First-principles data

r2SCAN+rVV10 predicts that Bi₂AsS₂ (space group No. 12) has an electron effective mass at 3° from the a axis of 0.092 mₑ, a b-axis electron effective mass of 0.96 mₑ and an effective electron mass at 3° to the ab-plane normal of 1.1 mₑ.
r2SCAN meta-GGA gives PtCs₂TeO₆ (space group No. 164) an effective mass of electrons in the (001) plane of 12 mₑ and a me* along c of 2.6 mₑ.
r2SCAN+U gives CrFeLi₂O₄ (space group No. 2) an electron effective mass me* at 10° to [111] of 8.8 mₑ, a mn* at 26° to the bc-plane normal of 19 mₑ and an electron effective mass me* at 9° to [011̄] of 24 mₑ.
r2SCAN+U+rVV10 predicts that CoLiNaBr₄ (space group No. 82) has an effective mass of electrons in the (001) plane of 14 mₑ and a me* along c of 40 mₑ.
r2SCAN+rVV10 predicts that PdCsCl₃ (space group No. 72) has a conduction-band effective mass along a of 2.1 mₑ, a b-axis electron effective mass of 5.3 mₑ and a me* along c of 44 mₑ.
r2SCAN+rVV10 gives SrMg5Bi4 (space group P-3m1) an effective mass of electrons in the (001) plane of 0.24 mₑ and a me* along c of 0.73 mₑ.
r2SCAN+rVV10 gives Bi2Sn2Se5 (space group P-3m1) an effective mass of electrons in the (001) plane of 0.15 mₑ and a me* along c of 1.0 mₑ.
r2SCAN+rVV10 predicts that C4H7BF2N2O2 (space group P21/c) has a mn* at 8° to the bc-plane normal of 6.6 mₑ, a me* (8° from [001]) of 18 mₑ and a b-axis electron effective mass of 26 mₑ.
r2SCAN meta-GGA predicts that AlZnF₅ (space group No. 15) has a me* (3° from [001]) of 0.55 mₑ, a mn* at 3° to the bc-plane normal of 0.58 mₑ and a b-axis electron effective mass of 0.59 mₑ.
r2SCAN meta-GGA predicts that AgGaSe₂O₈ (space group No. 147) has an effective mass of electrons in the (001) plane of 0.44 mₑ and a me* along c of 0.45 mₑ.
r2SCAN+U predicts that PbCrO₄B (space group No. 62) has a b-axis electron effective mass of 1.3 mₑ, a conduction-band effective mass along a of 1.5 mₑ and a me* along c of 1.7 mₑ.
r2SCAN+rVV10 gives PaLi₂Se₃ (space group No. 71) a me* along c of 1.9 mₑ, a conduction-band effective mass along a of 3.0 mₑ and a b-axis electron effective mass of 8.1 mₑ.
r2SCAN+rVV10 gives HgMgSe₂ (space group No. 12) an electron effective mass me* at 10° to [101] of 0.17 mₑ, a b-axis electron effective mass of 1.2 mₑ and an electron effective mass me* at 5° to [101̄] of 1.4 mₑ.
r2SCAN+rVV10 predicts that IrY₆I₁₀ (space group No. 2) has an electron effective mass me* at 17° to [11̄1] of 6.9 mₑ, an electron effective mass me* at 9° to [101̄] of 8.9 mₑ and an electron effective mass me* at 14° to [111] of 20 mₑ.
r2SCAN+rVV10 predicts that In₃K₂CsCl₆ (space group No. 12) has a b-axis electron effective mass of 0.53 mₑ, a mn* at 19° to the bc-plane normal of 0.56 mₑ and a me* (19° from [001]) of 0.86 mₑ.
r2SCAN+rVV10 gives TiCuKBr₆ (space group No. 5) a mn* at 3° to the bc-plane normal of 4.2 mₑ, a b-axis electron effective mass of 9.4 mₑ and a me* (3° from [001]) of 20 mₑ.
r2SCAN meta-GGA predicts that CuPbRb₂F₆ (space group No. 87) has an effective mass of electrons in the (001) plane of 6.8 mₑ.
r2SCAN meta-GGA gives AgLuSrS₃ (space group No. 12) a b-axis electron effective mass of 0.34 mₑ, a me* along c of 0.36 mₑ and a me* (⊥ bc) of 1.0 mₑ.
r2SCAN meta-GGA gives Y₂SCl₄ (space group No. 15) an electron effective mass me* at 16° to [101] of 0.78 mₑ, a b-axis electron effective mass of 3.2 mₑ and an electron effective mass me* at 26° to [101̄] of 5.3 mₑ.
r2SCAN+U predicts that V₅Pr₄Si₄O₂₂ (space group No. 2) has an electron effective mass at 3° from the a axis of 0.64 mₑ and an electron effective mass m* along a direction tilted 11° from the reciprocal axis b* of 6.1 mₑ.
r2SCAN+rVV10 gives In₂Se₃ (space group No. 164) an effective mass of electrons in the (001) plane of 0.22 mₑ and a me* along c of 0.32 mₑ. In the lab, In2Se3 (phase not stated) shows an electron mass of 0.24 m_e.
r2SCAN meta-GGA predicts that RbCaZnF6 (space group Imma) has a me* along c of 3.5 mₑ and a conduction-band effective mass along a of 24 mₑ.
r2SCAN+rVV10 predicts that C₁₁H₁₂F₆ (space group No. 2) has an electron effective mass at 2° from the a axis of 6.8 mₑ.
r2SCAN meta-GGA gives BaCdV2O7 (space group Pnma) a b-axis electron effective mass of 3.2 mₑ, a me* along c of 8.1 mₑ and a conduction-band effective mass along a of 33 mₑ.